Crystal, Symmetry, Case, Functional, Remark, Result, measured
ordered CsSnCl1.5Br1.5, No. 99, -, PET-OMAD-S+D3(BJ) (machine-learned potential), -, lowest zone-centre optic mode frequency (negative when imaginary) 16.56 cm^-1, -
3C-SiC, -, P = 12 GPa, GW (G₀W₀@PBE), -, calculated minimum direct band gap 5.701 eV, "SiC (3C, F-43m) at ambient pressure: smallest direct gap 6.0 eV (298 K)"
NbCu5, No. 167, -, r²SCAN, -, lattice parameter along the a axis 4.547 Å; lattice parameter c 25.56 Å; crystallographic density Dx 8.941 g cm⁻³; mean nearest-neighbour distance 2.548 Å, -
CoPd3Ge2Si2, No. 6, -, GGA-PBEsol, -, mean bond length between the Pd site and its 10 nearest neighbours 2.666 Å, -
TaW2SnSe3S5, No. 156, -, vdW-DF-cx, doubtful: the result may owe much to the strain of another method's geometry, DOS within ~0.4 eV of EF 0.323 states/eV per atom, -
SnGeSi, No. 44, -, GGA-PBE, -, calculated energy band gap 0.00 eV, -
AsAlO3, No. 160, P = 4.5 GPa, GGA-PBE, -, lattice parameter along the a axis 5.308 Å; lattice parameter c 6.885 Å; crystallographic density Dx 4.445 g cm⁻³; mean nearest-neighbour distance 1.848 Å; minimum first-shell distance around O 1.843 Å; longest O–neighbour distance in the first coordination sphere 2.031 Å, -
Pd3Ni5, No. 6, -1.2% (001) biaxial strain, SevenNet-0 (machine-learned potential), -, ΔE vs. the undeformed cell 1.792 meV atom⁻¹; avg. in-plane stress (+ = tension) -2.097 GPa, -